Calculated properties

We ran DFT (r2SCAN) on Ta substituting for Ti in SnB2TiO6 (space group R-3) (1 in 4) and found that its calculated HOMO-LUMO gap is 0.042 eV. When LaScPd2 (space group P4/mmm) is calculated with MACE-MPA-0 (machine-learned potential), the formation energy from the elements is -0.81 eV per atom. When trigonal SnGa2Co2 (space group P-3m1) is calculated with MACE-MPA-0 (machine-learned potential), the elastic stiffness coefficient c44 is 44.95 GPa and the Poisson's ratio (Voigt–Reuss–Hill average) is 0.295. We ran WC on the (110) surface of TaNbWRu (space group F-43m) (9.0 Å film) and found that its calculated electronic band gap is 0.00 eV. We ran BEEF-vdW on trigonal In6Ni3Pd (space group P3m1) and found that its near-Fermi-level density of states (DOS, window half-width ≈ 0.2 eV) is 0.337 states/eV per atom. When a (001) film of KMnO4 (about 11 Å thick, with S for the outermost O) is calculated with hybrid DFT (HSE06), the calculated smallest direct gap is 1.529 eV. We ran hybrid DFT (HSE06) on monoclinic BiAuMgTe3 (space group P21/m) (remark: doubtful: it includes the strain energy of another functional's geometry) and found that its formation energy from the elements is -0.37 eV per atom. When the (11-20) facet of rhombohedral Cd4MgS3Se2 (space group R3m) (6.3 Å thick film) is calculated with DFT (PBEsol), the surface energy is 0.44 J/m². When monoclinic La8AsP3Se4 (space group C2) is calculated with hybrid DFT (HSE06), the near-Fermi-level density of states (DOS, window half-width ≈ 0.4 eV) is 0.324 states/eV per atom. When beryllium incorporated on the tin sublattice (BeSn) in hexagonal Sn3Ti5 (space group P63/mcm) (1 of 12 replaced) is calculated with DFT (PBEsol), the energy of substitution is 1.25 eV. We ran hybrid DFT (HSE06) on radium incorporated on the rubidium sublattice (RaRb) (next to 3 Cu, 4 K, 4 Rb and 3 Sb) in rhombohedral CuK2Rb3Sb2 (space group R-3m) (1 of 12 replaced) and found that its calculated largest energy gap near the Fermi level is 1.211 eV and its calculated HOMO-LUMO gap is 0.000 eV. We ran DFT (PBEsol) on orthorhombic W2Nb (space group Cmmm) and found that its near-Fermi-level density of states (DOS, window half-width ≈ 0.2 eV) is 0.437 states/eV per atom.